When SiO2 in #119 (+1.5% biaxial strain in the (100) plane) is calculated with PBEsol, the energy relative to the unstrained cell is 3.181 meV/atom and the mean in-plane stress, positive in tension is 1.775 GPa. When TiSnSe4 in #74 (-2.25% biaxial strain in the (001) plane) is calculated with PET-MAD-S 1.6 (machine-learned potential), the energy relative to the unstrained cell is 5.731 meV/atom and the mean in-plane stress, positive in tension is -1.721 GPa. We ran PET-OMat-S (machine-learned potential) on Ga4Al2P3As3 in #8 (+3% uniaxial strain along [010], other dimensions held) and found that its energy relative to the unstrained cell is 7.688 meV/atom and its uniaxial stress, positive in tension is 3.607 GPa. When TiMoN2 in #187 (+2.4% uniaxial strain along [1-100], other dimensions held) is calculated with PET-OMat-S (machine-learned potential), the energy relative to the unstrained cell is 8.324 meV/atom and the uniaxial stress, positive in tension is 11.06 GPa. When Mg2Zn2TeSe3 in Fmm2 (+0.75% biaxial strain in the (001) plane) is calculated with SevenNet-0 (machine-learned potential), the energy relative to the unstrained cell is 0.464 meV/atom and the mean in-plane stress, positive in tension is 0.369 GPa. We ran MACE-MPA-0+D3(BJ) (machine-learned potential) on AgNbS3 in #161 (+3.6% uniaxial strain along [1-100]) and found that its energy relative to the unstrained cell is -8.618 meV/atom and its uniaxial stress, positive in tension is 2.613 GPa. When rocksalt SnTe (+3% biaxial strain in the (001) plane, other dimensions held) is calculated with r2SCAN, the energy relative to the unstrained cell is 20.92 meV/atom and the mean in-plane stress, positive in tension is 3.190 GPa. We ran CHGNet 0.3.0 (machine-learned potential) on Ba2FeTaO6 in P4/mmm (-4.5% uniaxial strain along [110], other dimensions held) (remark: not the ground state) and found that its energy relative to the unstrained cell is 23.01 meV/atom and its uniaxial stress, positive in tension is -12.51 GPa. When ordered Si0.5Ge0.5 in #6 (+0.8% uniaxial strain along [010]) is calculated with SevenNet-0 (machine-learned potential), the energy relative to the unstrained cell is 0.362 meV/atom and the uniaxial stress, positive in tension is 0.673 GPa. We ran LDA on TiSnS4 in #164 (+2.4% biaxial strain in the (0001) plane) and found that its energy relative to the unstrained cell is 11.71 meV/atom and its mean in-plane stress, positive in tension is 3.842 GPa. We ran PBEsol on SnSiO4 in I-4 (-0.5% biaxial strain in the (110) plane) and found that its energy relative to the unstrained cell is 0.230 meV/atom and its mean in-plane stress, positive in tension is -0.197 GPa. When antifluorite Na2Se (+1% uniaxial strain along [001]) is calculated with PBEsol, the energy relative to the unstrained cell is 0.279 meV/atom and the uniaxial stress, positive in tension is 0.388 GPa. When ZrTiO4 in P2/c (+1% biaxial strain in the (010) plane) is calculated with r2SCAN, the energy relative to the unstrained cell is 1.566 meV/atom and the mean in-plane stress, positive in tension is 1.948 GPa. When ordered Ge0.75Si0.25 in #156 (+2.4% biaxial strain in the (0001) plane, other dimensions held) is calculated with MACE-MPA-0 (machine-learned potential), the energy relative to the unstrained cell is 14.43 meV/atom and the mean in-plane stress, positive in tension is 3.994 GPa. When FeVO3 in #161 (+3% biaxial strain in the (0001) plane, other dimensions held) is calculated with r2SCAN (remark: doubtful), the energy relative to the unstrained cell is 25.79 meV/atom. We ran PET-MAD-S 1.6 (machine-learned potential) on 21R-SiC in #160 (+1.5% uniaxial strain along [1-100], other dimensions held) and found that its energy relative to the unstrained cell is 3.264 meV/atom and its uniaxial stress, positive in tension is 6.660 GPa. When Al6P5N in #157 (+2.4% biaxial strain in the (0001) plane) is calculated with PET-OMAD-S (machine-learned potential), the energy relative to the unstrained cell is 12.94 meV/atom and the mean in-plane stress, positive in tension is 4.561 GPa. We ran MACE-MPA-0 (machine-learned potential) on Ti2SO in #44 (-2% uniaxial strain along [100]) and found that its energy relative to the unstrained cell is 3.776 meV/atom and its uniaxial stress, positive in tension is -4.461 GPa. We ran SCAN on wurtzite InN in P63mc (-1.2% biaxial strain in the (0001) plane) and found that its energy relative to the unstrained cell is 5.652 meV/atom and its mean in-plane stress, positive in tension is -3.944 GPa. We ran PET-OMAD-S+D3(BJ) (machine-learned potential) on TaVO5 in #31 (-0.8% biaxial strain in the (010) plane) and found that its energy relative to the unstrained cell is 1.970 meV/atom and its mean in-plane stress, positive in tension is -3.008 GPa. We ran PET-OMAD-S (machine-learned potential) on LiNbO3-type ZnTiO3 in #161 (+0.5% uniaxial strain along [1-100]) and found that its energy relative to the unstrained cell is 0.156 meV/atom and its uniaxial stress, positive in tension is 1.020 GPa. When Mo3ReS8 in #187 (+3% biaxial strain in the (0001) plane, other dimensions held) is calculated with PBE+D3(BJ), the energy relative to the unstrained cell is 18.70 meV/atom and the mean in-plane stress, positive in tension is 5.711 GPa. When zincblende HgSe (+1.5% biaxial strain in the (001) plane) is calculated with MACE-MPA-0 (machine-learned potential), the energy relative to the unstrained cell is 1.407 meV/atom and the mean in-plane stress, positive in tension is 0.483 GPa. We ran PBE on Al2NP in #156 (-1.2% uniaxial strain along [1-100]) and found that its energy relative to the unstrained cell is 1.072 meV/atom and its uniaxial stress, positive in tension is -1.888 GPa. When Pb2TiSnO6 in #99 (-1% biaxial strain in the (001) plane) is calculated with MACE-MPA-0 (machine-learned potential) (remark: doubtful: it relaxed to a cell whose proportions differ from the given one's by over 8%), the energy relative to the unstrained cell is -2.743 meV/atom and the mean in-plane stress, positive in tension is 4.408 GPa. When lautite (CuAsS) (+0.75% biaxial strain in the (001) plane) is calculated with MACE-MPA-0 (machine-learned potential), the energy relative to the unstrained cell is 0.421 meV/atom and the mean in-plane stress, positive in tension is 0.443 GPa. We ran PBEsol on ZnC2Se2 in #7 (+1.2% biaxial strain in the (010) plane) and found that its energy relative to the unstrained cell is 1.010 meV/atom and its mean in-plane stress, positive in tension is 1.343 GPa. We ran SevenNet-0+D3(BJ) (machine-learned potential) on Li8PbO6 in #148 (-0.8% uniaxial strain along [0001]) and found that its energy relative to the unstrained cell is 0.235 meV/atom and its uniaxial stress, positive in tension is -1.020 GPa. When a 2D form of Bi2Te3 (+1% uniaxial strain along a shortest lattice vector) is calculated with PET-OMat-S+D3(BJ) (machine-learned potential), the energy relative to the unstrained cell is 0.473 meV/atom and the uniaxial stress, positive in tension is 0.442 N/m. When tetragonal K2SnBr6 in #128 (+2.4% biaxial strain in the (001) plane, other dimensions held) is calculated with MACE-MPA-0 (machine-learned potential), the energy relative to the unstrained cell is 2.111 meV/atom and the mean in-plane stress, positive in tension is 0.327 GPa. When CoPd2Ni in #123 (+1.5% biaxial strain in the (110) plane) is calculated with EAM (force field), the energy relative to the unstrained cell is 4.725 meV/atom and the mean in-plane stress, positive in tension is 3.814 GPa. When ordered SnSe0.25Te0.75 in #123 (-4.5% biaxial strain in the (001) plane, other dimensions held) is calculated with PET-OMat-S (machine-learned potential), the energy relative to the unstrained cell is 52.43 meV/atom and the mean in-plane stress, positive in tension is -6.818 GPa.